First-principles data

AlN, Be_Al–C_N complex, charge -1, spin 1/2, about C3v symmetry, nucleus: Be with 3 N at 1.77 Å, part of the defect, 2.2 Å from the atom with the most spin by PBEsol on HSE06 geometries → isotropic ⁹Be hyperfine coupling a -1.75 MHz, axial ⁹Be hyperfine coupling b (A∥ = a + 2b) -2.03 MHz, quadrupole coupling eQVzz/h of ⁹Be 1.24 MHz, net spin on the atom (in its Voronoi cell) 0.088 electrons
a-In-Ga-O (cation ratio In:Ga = 1:1), O atom (bonded to 2 In and 1 Ga; 3.06 Å from the defect) at an O vacancy holding one H (charge -1; as H on metal; the missing O was bonded to 4 In; nearest metals In at 2.0 Å, In at 2.1 Å, In at 2.3 Å, In at 2.4 Å and In at 3.8 Å) by HSE06 on r2SCAN geometries (remark: such values missed their lab check; a learned potential made the glass; it may ionize in a larger cell; metals trap two of the electrons, and in HSE06 such forms are almost never as stable as charge +1) → quadrupole coupling C_Q of ¹⁷O 5.01 MHz
tetragonal (P42/nmc) HfO2 with Mg on 6.25% of the cation sites and compensating vacancies on 3.12% of the O sites, clamped to the polar phase's (001) plane at -2% biaxial strain, in its own lowest orientation, one quasi-random Hf30Mg2O62 cell by DFT (LDA) (remark: the same calculation in r2SCAN+rVV10 missed its lab check; the tetragonal cell is distorted, and is tetragonal only on average) → mean static permittivity (at fixed strain) 28.8, static permittivity normal to the film (at fixed strain, with its fourfold axis along the film's normal) 20.8, lowest principal static permittivity (at fixed strain) 20.5, middle principal static permittivity (at fixed strain) 30.5, highest principal static permittivity (at fixed strain) 35.5
4H-CSi, P_C–v_C complex, 4H polytype, charge state +1, point group Cs by DFT-r2SCAN → mean distance from P to 3 Si neighbours (for the defect's P) 2.169 Å, net spin moment 0 μB
hydroxylated m-HfO2(-111) with 2.3 terminal and 2.3 bridging OH groups per nm², band of the Hf-O stretch of O bonded to Hf and Si (one mode per cell) at the reacting site after the step O-H* + SiMe3Cl → O-SiMe3* + HCl, cell area 1.3 nm² by r2SCAN+rVV10 (remark: the product may have lower forms) → mean length of the stretching bonds 2.005 Å, Cartesian force constant between the bond's two atoms (along the bond) 12.3 eV/Å²
(010)-oriented monoclinic HfO2 between (110)-oriented molybdenum electrodes with an additional 5.6 oxygen atoms per square nanometre, added Al atom (bonded to 5 O at 1.79 to 2.06 Å; 3.3 Å into the monoclinic HfO2(010) from the electrode's outer plane) at Al on Hf's site (3.3 Å into the monoclinic HfO2(010) from the electrode's outer plane) in a stack by PBEsol ΔSCF on r2SCAN geometries (remark: atoms' shifts narrowly missed their lab check; one small model of the interface; atoms move off their sites; the oxide's binding energies are probably too high) → core-level Al 2p binding energy (from the Fermi level, calibrated to one measured line) 74.74 eV
a-In-Zn-O (cation ratio In:Zn = 1:3), Zn atom (bonded to 4 O; 3.84 Å from the defect) at an O vacancy (charge 0; the missing O was bonded to 1 In and 3 Zn; nearest metals In at 1.7 Å, Zn at 1.8 Å, Zn at 2.1 Å, Zn at 2.5 Å and In at 3.3 Å) by DFT-r2SCAN (remark: such values missed their lab check; a learned potential made the glass; it may ionize in a larger cell) → quadrupole coupling C_Q of ⁶⁷Zn 11.5 MHz, field-gradient asymmetry η 0.86
a-In-Ga-O (cation ratio In:Ga = 1:2), O atom (neighbours Ga at 1.83 Å (which has 4 O), In at 2.08 Å (5 O), In at 2.20 Å (6 O)), defect-free, melt-quenched sample 3 by r2SCAN ΔSCF (remark: not checked against measurements; a learned potential made the glass) → core-level O 1s binding-energy shift (relative to its element's mean in the defect-free film) -0.54 eV
ZrN [Fm-3m], (210) surface, 15.4 Å slab, with a stepped cut in a cell of 4.59 × 10.25 Å, for the Zr atom 1.09 Å below the outermost atom by DFT-r2SCAN (remark: r2SCAN probably overstates the clean faces' magnetism) → Bader charge 1.95 e, shortest Zr-N distance 2.176 Å, atomic magnetic moment 0.01 μB
a (110) superlattice of perovskite SrZrO3 and BaZrO3, 1 and 1 cation planes in turn, stress-free, space group P42/nmc, pseudocubic axes a ≤ b by PBEsol on r2SCAN+rVV10 geometries (remark: this method missed its lab check) → optical permittivity along a 4.81, optical permittivity along b 4.81, optical permittivity along c 4.83
amorphous In-Ga-Zn-O (In:Ga:Zn = 1:2:1), O atom (bonded to 2 Ga and 1 Zn; 3.84 Å from the defect) at an O vacancy (charge +2; the missing O was bonded to 2 In, 1 Ga and 1 Zn; nearest metals Ga at 2.1 Å, In at 2.3 Å, Zn at 2.6 Å, In at 3.1 Å and Zn at 3.3 Å) by DFT-r2SCAN (remark: not checked against measurements; a learned potential made the glass; without the cell's charged background, about 0.2 eV higher per unit of positive charge; with the core hole its sign may differ) → initial-state O 1s binding-energy shift (relative to its element's mean in the defect-free film) 0.01 eV, initial-state O 1s binding-energy shift (relative to the same atom without the defect) 0.17 eV
missing silicon atom with added H near the interface of amorphous SiO2 on amorphous InGaZnO4, distance from interface 1 into the amorphous SiO2: 1.8 Å by HISS (remark: one site in one model; includes a wider rearrangement of the stack; not checked against measurements) → passivation reaction energy (negative if exothermic) exchanging atoms with H2 molecules (Fermi level at mid-gap of amorphous InGaZnO4) -3.37 eV
α-cristobalite SiO2(101) with 4.9 single silanols per nm², those unreacted O-H bonds that were held in place (5 per cell) around the step O-MoCl4* + N2H4 → O-MoCl3(NHNH2)* + HCl (earlier: MoCl5 binds at O-H and loses Cl as HCl), 1.6 nm² cell by finite-field PBEsol (remark: not checked against measurements; the product may have lower forms; each bond is taken as a local mode) → summed infrared intensity of their stretches (after the step, field normal to the surface) 50 km/mol
a-In-Ga-O (cation ratio In:Ga = 2:1), O atom (bonded to 3 In and 1 Ga; 2.99 Å from the defect) at interstitial H (charge -1; as H on metal; nearest metals Ga at 1.6 Å, In at 2.3 Å, In at 2.9 Å, In at 3.5 Å and In at 3.6 Å) by DFT-r2SCAN (remark: not checked against measurements; a learned potential made the glass; usually not the lowest form at this charge; includes a lasting rearrangement of the glass; without the cell's charged background, about 0.2 eV higher per unit of positive charge; with the core hole its sign may differ) → initial-state O 1s binding-energy shift (relative to its element's mean in the defect-free film) 0.02 eV, initial-state O 1s binding-energy shift (relative to the same atom without the defect) 0.04 eV
surface reaction CHCCH(CH)O_ads → CHCHO_ads + CHC_ads over Rh(100) by RPBE//rev-vdW-DF2 (remark: not checked against measurements) → reaction energy (each species adsorbed separately) -0.93 eV
Si2V [P6_222], N bound to the V vacancy, N at a site neighboring 4 Si by r2SCAN+rVV10 on rescaled r2SCAN geometries (remark: not checked against measurements) → binding energy of interstitial N to the vacancy (positive if they attract, without zero-point energy) 0.77 eV, binding energy of interstitial N to the vacancy (positive if they attract, with zero-point energy from r2SCAN) 0.80 eV
hydroxyl-terminated alpha-Al2O3(1-102) with 4.1 terminal and 4.1 bridging OH groups per square nanometer, C atom (in C2H5S; bonded to 3 H and C) of reacted EtSH (split into C2H5S (on Al) and H (on O)), θ = 0.82 nm⁻² by PBEsol ΔSCF on r2SCAN+rVV10 geometries (remark: not checked against measurements; other products may be lower) → core-level C 1s binding-energy shift (relative to C bonded to 3 H and C in gaseous EtSH) -1.15 eV
amorphous In-Zn oxide (In:Zn = 1:5), Zn atom (bonded to 4 O; 3.32 Å from the defect) at an O vacancy (charge +2; the missing O was bonded to 4 Zn; nearest metals Zn at 1.9 Å, Zn at 2.0 Å, Zn at 2.1 Å, Zn at 2.9 Å and Zn at 3.3 Å) by DFT-r2SCAN (remark: not checked against measurements; a learned potential made the glass; without the cell's charged background, about 0.2 eV higher per unit of positive charge; with the core hole its sign may differ) → initial-state Zn 1s binding-energy shift (relative to its element's mean in the defect-free film) 0.12 eV, initial-state Zn 1s binding-energy shift (relative to the same atom without the defect) 0.07 eV
RhSi [Pnma], vanadium substitutional on Si by RPBE on r2SCAN geometries (remark: not checked against measurements) → solution energy (against bulk V and bulk Si) 2.04 eV
reaction in which water breaks the Si-F bond of aqueous Si(OH)3-F, associative mechanism in pure water, 2 extra explicit H2O, alternative to the lowest-energy path found by LC-ωPBE-D3(BJ)/SMD//B3LYP-D4 (remark: this method missed its lab check) → Gibbs energy barrier at 25 °C (largest rise from the reactants or any minimum reached first) 84.2 kJ/mol
a-In-Ga-O (cation ratio In:Ga = 1:5), O atom (neighbours Ga at 1.75 Å (which has 4 O), Ga at 1.76 Å (4 O); 1.56 Å from the defect) at an O vacancy (charge +2; the missing O was bonded to 2 Ga; nearest metals Ga at 2.7 Å, Ga at 2.7 Å, Ga at 2.9 Å, Ga at 2.9 Å and Ga at 3.4 Å) by LAK ΔSCF on r2SCAN geometries (remark: not checked against measurements; a learned potential made the glass; includes a lasting rearrangement of the glass; without the cell's charged background, about 0.2 eV higher per unit of positive charge) → core-level O 1s binding-energy shift (relative to its element's mean in the defect-free film) -0.85 eV
amorphous In-Ga-Zn-O (In:Ga:Zn = 4:1:1), In atom (bonded to 6 O; 3.80 Å from the defect) at an O vacancy holding one H (charge +1; as H on metal; the missing O was bonded to 2 In, 1 Ga and 1 Zn; nearest metals Ga at 1.6 Å, Zn at 2.1 Å, In at 2.4 Å, In at 2.5 Å and Ga at 3.2 Å) by DFT-r2SCAN (remark: such values missed their lab check, which had only other elements; a learned potential made the glass) → quadrupole coupling C_Q of ¹¹⁵In 160 MHz, field-gradient asymmetry η 0.85
HCl(ads) → Cl(ads) + H(ads) on NbSi2(10-12) (Si termination) with 5.2 Cl nm⁻² preadsorbed, surface cell area 1.53 nm² by r2SCAN+rVV10//rev-vdW-DF2 (remark: not checked against measurements) → reaction energy (each species adsorbed separately) -1.11 eV
amorphous In-Ga-Zn-O (In:Ga:Zn = 2:3:1), O atom (bonded to 1 In and 2 Ga; 2.73 Å from the defect) (the lower in coupling of 2 such) at an O vacancy holding two H (charge +2; as one H on metal and a hydroxyl; the missing O was bonded to 1 In, 2 Ga and 1 Zn; nearest metals Ga at 1.8 Å, Ga at 2.3 Å, In at 2.4 Å, Zn at 2.8 Å and Ga at 3.4 Å) by LAK on r2SCAN geometries (remark: such values missed their lab check; a learned potential made the glass) → quadrupole coupling C_Q of ¹⁷O 3.37 MHz